First-principles data

orthorhombic CaAl2S2Se2 (Cccm), neutral S-on-Se antisite defect, 56-atom simulation cell, with respect to the elemental phases; DFT-PBEsol; E_form -0.42 eV
tetragonal AcZn2VN4 (I-42m), neutral Zn-on-N antisite defect, 32-atom simulation cell, with respect to the elemental phases; DFT (r2SCAN); E_form 4.40 eV
NaAuS (P63/mmc), neutral S vacancy, 24-atom cell, from the pure elements; DFT (r2SCAN) (remark: doubtful: the cell's symmetry or starting geometry may have kept it from a lower structure); E_form 1.83 eV
Ga3AlSe4 (P63mc), neutral Ga vacancy (site 2 of 3), 48-atom cell, from the pure elements; PET-OMAD-S+D3(BJ) (machine-learned potential); E_form 2.39 eV
monoclinic Rb4Au2O (C2/m), neutral vacant Au site, 35-atom simulation cell, with respect to the elemental phases; DFT-PBEsol (remark: doubtful: it relaxed to a cell whose proportions differ from the given one's by over 8%); E_form 0.12 eV
triclinic Pd5Al2 (P-1), neutral Pd-on-Al antisite defect, 28-atom host supercell, Al-rich regime; hybrid DFT (HSE06) (remark: doubtful: it includes the strain energy of another functional's geometry); E_form 3.55 eV
tetragonal Ta4FeCo (I422), neutral Ta-on-Fe antisite defect, 24-atom simulation cell, with respect to the elemental phases; DFT (r2SCAN); E_form 1.89 eV
ScInCrF6 (C2), neutral F vacancy (site 3 of 3), 27-atom cell, from the pure elements; hybrid DFT (HSE06); E_form 5.93 eV
rhombohedral ordered Sn0.125Ge0.875 (R3), neutral vacant Ge site (site 3 of 3), 32-atom host supercell, Ge-rich regime; DFT-PBEsol; E_form 0.62 eV
trigonal Ca2Pd6As3 (P31m), neutral Ca-on-Pd antisite defect (10-fold site), 33-atom simulation cell, with respect to the elemental phases; hybrid DFT (HSE06) (remark: doubtful: it includes the strain energy of another functional's geometry); E_form 0.12 eV
LaCoSb2 (P4/nmm), neutral Sb vacancy (8-fold site), 32-atom cell, from the pure elements; PET-OMat-S (machine-learned potential); E_form 1.06 eV
BaCuSnSb (P21/m), neutral Cu interstitial, 32-atom cell, from the pure elements; BEEF-vdW (remark: doubtful: it includes the strain energy of another functional's geometry); E_form 1.03 eV
orthorhombic RbBeCl3 (Cmc2_1), neutral F in an interstitial position, 30-atom simulation cell, with respect to the elemental phases; DFT-PBEsol; E_form -1.17 eV
tetragonal Ti3Pt5 (P4/mmm), neutral vacant Pt site (next to 2 Pt and 8 Ti), 32-atom host supercell, Pt-rich regime; DFT (LDA) (remark: doubtful: it includes the strain energy of another functional's geometry); E_form 3.07 eV
paraelectric SbSI (Pnma), neutral I vacancy, 24-atom cell, from the pure elements; r²SCAN+rVV10; E_form 2.38 eV
rhombohedral Ca2IrRh3 (R-3m), neutral Rh-on-Ir antisite defect, 24-atom simulation cell, with respect to the elemental phases; DFT (r2SCAN); E_form 0.14 eV